DFT results

| formula | case | theory | remark | infrared intensity per cell of a single line as high as the gain peak [km/mol] |
|---|---|---|---|---|
| hydroxylated (101) face of α-cristobalite SiO2 with 4.9 OH nm⁻² present as single silanols | gain peak (mostly the antisymmetric N-C stretch of CH3 bonded to N) in the infrared difference spectrum (after less before, reacting groups only, field normal to the surface, 20 cm-1 line width) of the step O-H* + Mo(NMe2)4 → O-Mo(NMe2)3* + HNMe2, 1.6 nm² cell | r2SCAN+rVV10 | not checked against measurements; the product may have lower forms | 11 |